Crystal	Symmetry	Theory	Result
C1 Hf1 In1 Zr2	No. 123	r2SCAN meta-GGA	unscreened Drude ħω_p 3.32 eV; lowest bare plasma energy over all polarisations 3.18 eV; lowest plasmon frequency 16.53 eV; solar absorptance α<sub>s</sub> (opaque) 51 %; T<sub>vis</sub> of a 10 nm film 22 %; spectral extent of optical hyperbolicity 0.00 eV
ordered SrGa<sub>0.75</sub>Al<sub>0.25</sub>	No. 25	r2SCAN meta-GGA	C44 21.1 GPa; C55 14.1 GPa; C66 26.6 GPa
Cl6 Cs2 Ga1 Na1	No. 164	r2SCAN+rVV10	Cl 3p-band center vs. VBM (occupied states) -1.16 eV
La4 Ni3 O10	No. 64	r2SCAN+U	occupation n_5d per La atom 1.1; centre of gravity of the occupied La 5d states with respect to the Fermi energy -3.43 eV; occupation n_4f per La atom 0.2; centre of gravity of the occupied La 4f states with respect to the Fermi energy -2.56 eV; occupation n_3d per Ni atom 8.1; centre of gravity of the occupied Ni 3d states with respect to the Fermi energy -3.80 eV